Within TM, As_N in Hf2ZrAgN (space group P2/m, monoclinic) (1 out of 6) is found to have an electronic density of states near the Fermi level (within about 0.4 eV) of 0.558 states/eV per atom.
Within hybrid DFT (HSE06), KVCl6 (space group F-43m, cubic) is found to have a calculated maximum bandgap in the neighbourhood of the Fermi energy of 1.840 eV and a calculated HOMO-LUMO energy gap ΔE_HL of 1.840 eV.
Within DFT (r2SCAN), Ag2HgSiS4 (space group Pmn21, orthorhombic) is found to have a calculated maximum bandgap in the neighbourhood of the Fermi energy of 0.942 eV and a calculated HOMO-LUMO energy gap ΔE_HL of 0.942 eV.
F_O (5-fold site) in RbLiCrO4 (space group P31c, trigonal) (with 12.5% fluorine) was studied in hybrid DFT (HSE06) (remark: doubtful: the run may have ended in a false, metastable or unconverged electronic or spin state), where its calculated maximum bandgap in the neighbourhood of the Fermi energy equals 2.798 eV, its calculated HOMO-LUMO energy gap ΔE_HL equals 0.000 eV and its maximum atom-resolved spin moment equals 1.120 μ_B.
Within v2-sregTM, neutral N_i in CaCr2B6 (space group Immm, orthorhombic) (27-atom supercell) is found to have an electronic density of states near the Fermi level (within about 0.4 eV) of 0.428 states/eV per atom.
A (001) film of VFe2Pt2 (about 8 Å thick ({110} on the underlying tetragonal axes), with Pd for the outermost Pt) was studied in DFT-PBEsol (remark: doubtful), where its work function φ equals 4.44 eV.
Within vdW-DF2, Pb_Ti (next to 6 N) in Ti5Al2CN2 (space group R-3m, rhombohedral) (1 out of 20) is found to have an electronic density of states near the Fermi level (within about 0.4 eV) of 0.477 states/eV per atom.
Within DFT-PBEsol, ZrPd2In (110) (space group P4/mmm, tetragonal) (4.8 Å thick) is found to have an electronic density of states near the Fermi level (within about 0.2 eV) of 0.867 states/eV per atom.
Within vdW-DF-cx, P_Se (site 5 of 5) in Hf2TiSSe5 (space group Cm, monoclinic) (1 out of 15) (remark: doubtful: it includes the strain energy of another functional's geometry) is found to have an energy of substitution of 1.63 eV.
Within DFT (r2SCAN), As_Sn in Y2ZnSn (space group P-1, triclinic) (1 out of 8) is found to have an energy of substitution of -1.16 eV.
Co2Ge3O8 (100) (space group C2/m, monoclinic) (14.3 Å thick) was studied in PBEsol+DMFT, where its long-time d-shell moment in the paramagnet (maximum over sites) equals 2.915 μ_B and its max. instantaneous d moment equals 2.931 μ_B.
Within PET-OMat-S (machine-learned potential), CoCu2 (space group P-6m2, hexagonal) is found to have a single-crystal elastic constant C44 of 44.31 GPa, a ν_VRH of 0.335, a longitudinal acoustic velocity (polycrystalline average) of 5.129 km s⁻¹, a speed of sound (shear waves, polycrystal) of 2.557 km s⁻¹ and a Θ_D (elastic) of 378.5 K.
Pt5Ni3Si8 (space group Pm, monoclinic) was studied in DFT (r2SCAN), where its unit-cell edge length a equals 5.445 Å, its length of lattice vector b equals 3.496 Å and its c equals 11.69 Å.
H_F in Cs2NaAlF6 (space group Fm-3m, cubic) (1 out of 24) was studied in hybrid DFT (HSE06), where its calculated maximum bandgap in the neighbourhood of the Fermi energy equals 6.865 eV and its calculated HOMO-LUMO energy gap ΔE_HL equals 6.865 eV.
Within SCAN+rVV10, Ta3W2Mo (110) (space group P4/mmm, tetragonal) (9.1 Å thick) is found to have a work function φ of 4.85 eV.
Within rVV10, FeCoNi5Pt (space group Immm, orthorhombic) is found to have a total magnetic moment per atom of 1.00 μB/atom.
Within DFT (r2SCAN), TiTa5 (001) (space group P21/m, monoclinic) (16.0 Å thick) is found to have an electronic density of states near the Fermi level (within about 0.2 eV) of 1.443 states/eV per atom.
Within DFT-PBEsol, Si_Te in B8 magnesium telluride (1 out of 24) is found to have a net spin magnetic moment per cell of 2 μ_B and a maximum atom-resolved spin moment of 0.663 μ_B.
TaWMo2Se8 (space group Imm2, orthorhombic) was studied in SCAN+rVV10, where its electronic density of states near the Fermi level (within about 0.4 eV) equals 0.252 states/eV per atom.
Within hybrid DFT (HSE06), CsMgH3 (space group R-3m) (remark: doubtful: it includes the strain energy of another functional's geometry) is found to have a formation energy of -0.27 eV per atom.
Within DFT (r2SCAN), Mn4FeNi3Ge4 (space group Imm2, orthorhombic) (remark: doubtful) is found to have a volume per atom of 13.1 Å^3/atom.
Neutral Al_i in Sr2Zn4InAl3 (space group P-4m2, tetragonal) (30-atom supercell) was studied in DFT (r2SCAN), where its largest displacement of a host atom equals 2.414 Å.
Sb_Sn in SrMgAlSn2 (space group I-4m2, tetragonal) (1 out of 10) was studied in r²SCAN+SOC, where its electronic density of states near the Fermi level (within about 0.4 eV) equals 0.307 states/eV per atom.
Within DFT (LDA), Bi_Pb (next to 1 Se and 5 Te) in ordered PbSe0.25Te0.75 (space group P-1, triclinic) (1 out of 16) (remark: doubtful: it includes the strain energy of another functional's geometry) is found to have an energy of substitution of 0.84 eV.